{"compound": "beta-SrBr2", "space_group": "Fm-3m", "method": "r²SCAN+D3(BJ)", "calculated min. direct gap [eV]": 4.979}
{"compound": "ZrOSe", "space_group": "P4/nmm", "system": "at the lattice parameters of ZrOS", "method": "HSE06 hybrid DFT", "calculated min. direct gap [eV]": 0.933}